Simulation summary

Compound & Space group & Case & Theory & Remark & Result \\
\hline
In_As near the HfO$_2$/InAs(001) interface with In termination of the InAs & - & InAs side of interface 1 (upper cation-terminated (001) face, against HfO$_2$), 8.2 Å deep, coordinated by 4 In & DFT-r2SCAN & one site in one model; includes a wider rearrangement of the stack; not converged with the cell's size; the same calculation in HSE06 missed its lab check & effective correlation energy U (negative for negative-U behavior), charge state +2 0.24 eV \\
beta-N$_4$Si$_3$ & P6$_3$/m & H in an interstitial position paired with N-site C, N site in a shell of 3 Si, mean radius 1.74 Å, charge states -1 and -2 with net moments of 1 μB and 0 μB respectively, the -2 state being metastable & HISS & one charge is never the lowest (negative U); the pair isn't bound at some charges; such values missed their lab check & vertical photoionization energy for electron emission from charge state -2 2.64 eV; E$_{em}$ for hole capture at q = -2 (vertical, if radiative) 3.99 eV \\
free-standing (011) slab of polar orthorhombic (Pca21) HfO$_2$ with 8 cation layers & - & c-axis polarization, per 37 Å² cell: 2 extra OH⁻ on the positive side, 2 extra H⁺ on the negative side & r²SCAN on r²SCAN+rVV10 geometries & not checked against measurements; includes the effect of the field from its faces' net charge; the bare film is only metastable; it may have no barrier to the lower form; only metastable & ΔE per surface charge pair added by H$_2$O uptake, vs. the bare slab (negative if favorable) -1.723 eV \\
rhombohedral perovskite AlLaO$_3$ & - & Ag in an interstitial position, Δμ$_i$ = 0 for all elements, relative to the elemental phases & DFT-HSE06 & a lower state may be missing; not checked against measurements & defect formation energy E^f for a mid-gap Fermi level 8.11 eV; stable charge state q at midgap E$_F$ 1 e; formation energy in the +3 charge state with the Fermi level at the valence band maximum 2.82 eV; formation energy in the +2 charge state with the Fermi level at the valence band maximum 3.79 eV; formation energy in the +1 charge state with the Fermi level at the valence band maximum 5.37 eV \\
amorphous phase of GeSe$_2$ & - & reaction Se-Se + HCl → Se-Cl + H-Se of one molecule with one Se-Se bond, at one 2.4 Å bond picked for a low transition state, with the attacked Se bonded to 1 Ge and 1 Se, and the leaving Se to 1 Ge and 1 Se at an angle of 94° to the bond & PBE0-D3(BJ) on r²SCAN+rVV10 geometries & a learned potential made the glass & calculated band gap E$_g$ at Γ of the pristine host (no molecule present) 2.36 eV; calculated Γ-point band gap of the supercell in the pre-reaction complex 2.35 eV; calculated HOMO–LUMO gap of the product cell at Γ 2.38 eV \\
AsGa & - & Ga-site B paired with As on the Ga site, charge +1, spin 1/2, about Cs symmetry, nucleus: Ga with 4 As at 2.45 to 2.49 Å, 5.72 Å from the atom with the most spin & r²SCAN on HSE06 geometries & - & net unpaired spin inside the atomic Voronoi polyhedron 0.023 electrons \\
AlN(0001) with three F for every four top Al atoms & - & recoil ejection of AlF from the surface, Al at z$_{top}$ − 1.69 Å (z$_{top}$ = highest atom), AlF kicked as one unit along the outward normal with its shared ligands, bonded to the surface via 3 Al-N, 1 Al-F and 1 F-Al, A = 1.00 nm², T = 0 K & r²SCAN+rVV10 on r²SCAN geometries & not checked against measurements & E$_{removal}$ (neutral AlF to infinite separation, unrelaxed) 12.09 eV \\
gaseous Ti(NMe2)3(SMe) & - & name: tris(dimethylamido)(methanethiolato)titanium & ωB97M-V without VV10//ωB97X-D3(BJ) & not checked against measurements & rotationally averaged electronic polarisability in the static limit 27.3 Å3 \\